{"compound": "F18Nb3Ni", "space_group": "#148", "method": "r²SCAN+rVV10", "density [g/cm³]": 3.96, "energy above competing phases [meV/atom]": 24, "cohesive energy [eV/atom]": 4.96}
{"compound": "scheelite-type hafnium orthosilicate", "measured": "HfSiO4 (phase not stated): electronic permittivity 3.8", "method": "r2SCAN", "electronic permittivity by r2SCAN": 4.02}
{"compound": "SnGe6", "space_group": "R-3", "system": "(2-1-13) surface", "method": "r²SCAN+rVV10", "surface energy [J/m2]": 1.19}
{"compound": "NiAs-type magnesium selenide", "measured": "MgSe (zinc blende, F-43m): band gap 4.05 eV (300 K)", "method": "HSE06", "calculated least direct gap [eV]": 3.48, "calculated band gap with spin-orbit coupling [eV]": 3.22}
{"compound": "(001)-oriented AlN2Ti surface", "space_group": "#123", "method": "the study of adsorption in HSE06+D4 (starting from r²SCAN's structures)", "adsorption energy of H by HSE06+D4 [eV]": -0.70}
{"compound": "(01-12)-oriented Co2Ga2GeSb surface", "space_group": "#160", "system": "no spin", "method": "PBEsol", "surface energy [J/m2]": 1.03}
{"compound": "As2Se7Sr10", "space_group": "#12", "method": "r2SCAN", "density [g/cm³]": 4.32, "energy above competing phases [meV/atom]": 26, "cohesive energy [eV/atom]": 4.26}
{"compound": "CsN36Si18TaTiW7", "space_group": "#187", "method": "r2SCAN", "density [g/cm³]": 5.17, "cohesive energy [eV/atom]": 6.23, "states at Fermi level [per eV per atom]": 0.088}
{"compound": "HgS2Se2Y2", "space_group": "#164", "method": "HSE06", "calculated band gap [eV]": 2.67}
{"compound": "Ba8Ga3", "space_group": "#12", "method": "r²SCAN+rVV10", "bulk modulus [GPa]": 15}
{"compound": "O7Pa2Sr2", "space_group": "#227", "system": "He in an interstitial position", "method": "r2SCAN", "binding energy of one added He atom [eV]": -0.67, "volume that one added He atom takes up [Å³]": 2.7, "change of the cell's net moment with one He atom added [μB]": 0.00}
{"compound": "AgMg23Mo7N32Re", "space_group": "#1", "method": "r²SCANh", "formation energy [eV/atom]": -0.92}